First-principles data

With HSE06-D3(BJ)//r2SCAN+rVV10, we obtain for the reaction pyrrole → NC4H4* + H* (by N-H scission, opening one of the surface's Si-O bonds) on amorphous SiO2 film surface with an areal OH density of 4.1/nm² (1.45 nm² surface unit cell) (remark: r2SCAN+rVV10 missed its lab check on barriers; one patch of a glass that a learned potential made; the adsorbed and transition states count from slightly different forms of the surface; the slab has a lower form) an activation barrier from the adsorbed state of 2.28 eV.

With rev-vdW-DF2//r2SCAN+rVV10, we obtain for the etch step H2O2(g) → H2O (near the surface, with no covalent bond to it) + O (on its neighbour Ge and a further Si), with the surface's Ge-Si parted (the first reaction of H2O2 near the Si-Ge back bond of (*Ge)(*Si)(*SiH)SiH; Ge in place of one of the site's Si neighbours) on Si(100) 2×1 with both atoms of every dimer bearing one H (surface unit cell of 1.18 nm²) (remark: r2SCAN+rVV10 missed its lab check on barriers; another bond may react more easily) an activation energy from the adsorbed state of 0.58 eV, a transition-state energy vs. reactants at infinite separation of 0.32 eV, a reverse reaction barrier of 4.25 eV and an effective activation energy E_a,eff (largest uphill climb from any state to a later one) of 0.58 eV.